Simulation summary

At the a collision-limit estimate on ωB97M(2)//PBE0-D3(BJ) with Lindemann falloff level, the gas-phase reaction CH3CH(CH3)CH2CH(CH3)CH3 → CH3CH(CH2)CH3 + CH3CHCH3 (remark: not checked against measurements) shows a log10 of an upper bound on the rate constant in s⁻¹ at 300 °C, in 100 Pa of N2 of -12.4.
According to a collision-limit estimate on r2SCAN-D4//PBE0-D3(BJ) with Lindemann falloff, the gas-phase reaction CH3NCH2 → CH2N + CH3 (remark: not checked against measurements) has a log10 of an upper bound on the rate constant in s⁻¹ at 300 °C, in 100 Pa of N2 of -8.9.
According to a collision-limit estimate on CCSD(T)//PBE0-D3(BJ) with Lindemann falloff, the gas-phase reaction MoOCl4 → MoOCl3 + Cl (remark: not checked against measurements) has a log10 of an upper bound on the rate constant in s⁻¹ at 300 °C, in 100 Pa of N2 of -1.6.
According to a collision-limit estimate on CCSD(T)//PBE0-D3(BJ) with Lindemann falloff, the gas-phase reaction CH3CHO → CH3CO + H (remark: not checked against measurements) has a log10 of an upper bound on the rate constant in s⁻¹ at 300 °C, in 100 Pa of N2 of -17.6.
At the a collision-limit estimate on PBE0-D3(BJ) with Lindemann falloff level, the gas-phase reaction Al(CH3O)I2 → Al(CH3O)I + I (remark: not checked against measurements) shows a log10 of an upper bound on the rate constant in s⁻¹ at 300 °C, in 100 Pa of N2 of -12.8.
According to a collision-limit estimate on r2SCAN-D4//PBE0-D3(BJ) with Lindemann falloff, the gas-phase reaction RuH2(PF3)4 → RuH2(PF3)3 + PF3 (remark: not checked against measurements) has a log10 of an upper bound on the rate constant in s⁻¹ at 300 °C, in 100 Pa of N2 of 1.5.
At the a collision-limit estimate on ωB97M(2)//PBE0-D3(BJ) with Lindemann falloff level, the gas-phase reaction Ir(EtCp)(CO)2 → Ir(EtCp)(CO) + CO (remark: not checked against measurements; a ground state's spin is unsure; the products need a change of spin) shows a log10 of an upper bound on the rate constant in s⁻¹ at 300 °C, in 100 Pa of N2 of -8.0.
According to a collision-limit estimate on r2SCAN-D4//PBE0-D3(BJ) with Lindemann falloff, the gas-phase reaction Ti(C6H6)2 → Ti(C6H6) + C6H6 (remark: not checked against measurements; a ground state's spin is unsure; the products need a change of spin) has a log10 of an upper bound on the rate constant in s⁻¹ at 300 °C, in 100 Pa of N2 of -8.2.
At the a collision-limit estimate on PBE0-D3(BJ) with Lindemann falloff level, the gas-phase reaction Hf(CH3)2Cp2 → Hf(CH3)2Cp + Cp (remark: not checked against measurements) shows a log10 of an upper bound on the rate constant in s⁻¹ at 300 °C, in 100 Pa of N2 of -16.6.
According to a collision-limit estimate on CCSD(T)//PBE0-D3(BJ) with Lindemann falloff, the gas-phase reaction Rh(MeCp)(chd) → Rh(MeCp) + chd (chd: 1,3-cyclohexadiene) (remark: not checked against measurements; the products need a change of spin) has a log10 of an upper bound on the rate constant in s⁻¹ at 300 °C, in 100 Pa of N2 of -12.2.
At the transition-state theory on PBE0-D3(BJ) with Lindemann falloff level, the gas-phase reaction Al(iPr-amd)I2 → AlHI2 + CH3CH(CH3)NC(CH3)NC(CH3)CH3 (iPr-amd: N,N'-diisopropylacetamidinate) (remark: the same calculation in ωB97M-V missed its lab check on main-group rates; the saddle lies below the separated products; a bond opens before this saddle, over an unknown barrier) shows a log10 of an upper bound on the rate constant in s⁻¹ at 300 °C, in 100 Pa of N2 of -8.7.
According to a collision-limit estimate on PBE0-D3(BJ) with Lindemann falloff, the gas-phase reaction CF2CCHC(CF2)OH → CF2CCC(CF2)OH + H (remark: not checked against measurements) has a log10 of an upper bound on the rate constant in s⁻¹ at 300 °C, in 100 Pa of N2 of -15.3.